DFT (PBE) predicts that a (001) slab of alpha-MoSi2 (film 11.7 angstroms in thickness) has a density of states N(E) averaged over approximately EF ± 0.2 eV of 0.326 states/eV per atom. DFT (PBEsol) predicts that In_Ge in WGeSi (I4mm) (1/9 substitution) has an a-axis lattice constant of 3.266 angstrom, a c-axis lattice parameter of 8.089 angstrom, an average distance from the dopant site to its 10 nearest neighbors of 2.732 angstrom and a change in cell volume per atom of 1.713 %. LAK predicts that N_i⁰ in Pd (Fm-3m) (supercell size: 27 atoms, reference: pure elements) (remark: doubtful: it includes the strain energy of another functional's geometry) has an energy of formation of 1.9 eV. r2SCAN meta-GGA gives a neutral Sb-on-Ti antisite in TiSb2 (I4/mcm) (24-atom cell) a density of states N(E) averaged over approximately EF ± 0.4 eV of 0.422 states/eV per atom. DFT (PBE) gives Hf4C3N (R-3m) a density of states N(E) averaged over approximately EF ± 0.2 eV of 0.149 states/eV per atom. MACE-MPA-0+D3(BJ) (machine-learned potential) gives the (100) surface of Sr2MgB2O6 (C2/m) (12.0 Å film) a γ_surf of 1.3 J m-2. vdW-DF-cx predicts that V_In⁰ in YSc2InN4 (C2/m) (supercell size: 32 atoms, reference: pure elements) (remark: doubtful: it includes the strain energy of another functional's geometry) has an energy of formation of 4.7 eV. r2SCAN meta-GGA predicts that a (100) slab of BaCdSbF (P4/nmm) (film 4.6 angstroms in thickness) has a conduction band minimum below the vacuum level of 2.7 eV. PW91 predicts that LiLa3Ag4 (Im-3m) has a theoretical energy gap of 0.0 eV. r2SCAN meta-GGA gives the (10-10) surface of Pb4S3Se (R-3m) (3.6 Å film) an E_vac − E_VBM of 4.6 eV. r²SCAN+D3(BJ) gives Ir_i⁰ in RuIrBr6 (P-31m) (periodic cell with 24 atoms) a maximum displacement of a host atom from its unrelaxed position of 0.128 angstrom. DFT (PBE) predicts that TaNbC (P2/m) has an a-axis lattice constant of 4.973 angstrom, a b-axis length of 3.130 angstrom and a c-axis lattice parameter of 10.85 angstrom.